DFT results

the first transition state in the aqueous oxidation of the Si-Si bond of Si(OH)3-SiH2CH3 (a cluster model of carbon-doped silicon) by H2O2, 3 further explicit waters, etchant at 1 mol/L, multistep oxidation; at this point: Si-O forms and 3 H transfers
functional: ωB97M-V/SMD//B3LYP-D4
WBI of the Si–Si bond to the leaving group: 0.84
intrinsic atomic orbital partial charge on the central silicon atom: 1.50 e
net atomic charge of the leaving Si from IAO population analysis: 0.50 e
bond order (Wiberg) of the nascent Si–O bond: 0.46

transition state in the aqueous cleavage of the Si-Si bond of SiH(SiH3)2-SiH3 (a cluster model of silicon) by HF, 6 further explicit waters, etchant at 1 mol/L, direct path with no adduct; at this point: Si-F forms, Si-Si breaks and H transfer
functional: ωB97M-V/SMD//B3LYP-D4
WBI of the Si–Si bond to the leaving group: 0.09
intrinsic atomic orbital partial charge on the central silicon atom: 0.66 e
net atomic charge of the leaving Si from IAO population analysis: -0.15 e
bond order (Wiberg) of the nascent Si–F bond: 0.55

the intermediate in the aqueous oxidation of the Si-Si bond of SiH(SiH3)F-SiH3 (a cluster model of silicon) by H2O2 with HCl, 3 further explicit waters, etchant at 1 mol/L, its parts already together, multistep oxidation; at this point: adduct
functional: ωB97M-V/SMD//B3LYP-D4
WBI of the Si–Si bond to the leaving group: 0.94
intrinsic atomic orbital partial charge on the central silicon atom: 0.76 e
net atomic charge of the leaving Si from IAO population analysis: 0.34 e
Si-O WBO (newly formed bond): 0.34

first transition state in the aqueous cleavage of the Si-Si bond of Si(OH)3-Si(SiH3)(GeH3)2 (a cluster model of SiGe) by HF, 3 further explicit waters, etchant at 1 mol/L, associative path; at this point: Si-F forms and H transfer
functional: ωB97M-V/SMD//B3LYP-D4
WBI of the Si–Si bond to the leaving group: 0.86
intrinsic atomic orbital partial charge on the central silicon atom: 1.58 e
net atomic charge of the leaving Si from IAO population analysis: -0.17 e
bond order (Wiberg) of the nascent Si–F bond: 0.21